Task: estimate the PBEsol result for the band of the Si-O stretch of OH bonded to Si (mixed with the motion of the slab's own bonds; the higher in wavenumber of 2 such; one mode per cell) at the reacting site before the step O-HfCl3* + H2O2 → O-HfCl2(OOH)* + HCl (earlier: HfCl4 binds at O-H and loses Cl as HCl) on alpha-cristobalite SiO2 (101) surface carrying 4.9 × 10¹⁴ single silanols/cm² (1.6 nm² cell).
Answer: mean bond distance of the stretching bonds 1.619 angstrom